Calculated properties

- Ta2AlC (space group R3m): r2SCAN density of states within about 0.4 eV of the Fermi energy 0.292 states/eV per atom
- Ca2RhAl3 (space group P63/mmc): r2SCAN+D3(BJ)-ATM+SOC density of states within about 0.4 eV of the Fermi energy 0.459 states/eV per atom